Simulation summary

According to HLE17, trigonal Ge3Cl2Br4 (space group P-3m1) (+1.2% biaxial strain in the (0001) plane) has a calculated E_g (direct) of 3.147 eV.